•Si≡(Ge,O,Si) dangling bond near the interface of the HfO2/SiO2/Si0.75Ge0.25(001) stack with the Si0.75Ge0.25 strained to Si, 0.6 Å into the Si0.75Ge0.25 from interface 1, the upper (001) face of Si0.75Ge0.25 against SiO2, total charge +1, reaction: Si-H + H on an anion → bare Si + H2 by HISS (remark: one path at one site in one model; the same calculation in HSE06 missed its lab check) → energy of the transition structure minus the summed energies of a lone neutral dangling bond, a gas-phase H2 molecule and a hole at the Si0.75Ge0.25 VB maximum -0.05 eV, E_final − [E(isolated DB⁰) + E(H2, gas) + E(h⁺ at Si0.75Ge0.25 VBM)] -0.30 eV
SiO2 on Si0.75Ge0.25(001) coherently strained to Si, Si dangling bond (backed by two Si and one Ge, a model of the Pb1 centre) near the interface, 1.0 Å into the Si0.75Ge0.25 from interface 1, total charge +1, reaction: Si-H + H on an anion → bare Si + H2 by DFT-r2SCAN (remark: one path at one site in one model; the H2 is bound to the site; the same calculation in HSE06 missed its lab check) → energy of the transition structure minus the summed energies of a lone neutral dangling bond, a gas-phase H2 molecule and a hole at the Si0.75Ge0.25 VB maximum 0.70 eV, E_final − [E(isolated DB⁰) + E(H2, gas) + E(h⁺ at Si0.75Ge0.25 VBM)] 0.60 eV